First-principles data

Formula, Symmetry, Method, Result
Li2InGaSe2Te2, "Aem2, #39", HSE06 hybrid DFT, density 4.488 g/cm³; mean distance to the nearest neighbour 2.554 Å; lattice constant a 8.769 Å; lattice constant b 8.751 Å; lattice constant c 11.79 Å
Na2Pt3O4, "Immm, #71", r2SCAN meta-GGA, density 10.14 g/cm³; mean distance to the nearest neighbour 2.129 Å; lattice constant a 3.129 Å; lattice constant b 5.430 Å; lattice constant c 13.40 Å; mean distance from the Pt site to its 4 nearest neighbours 2.055 Å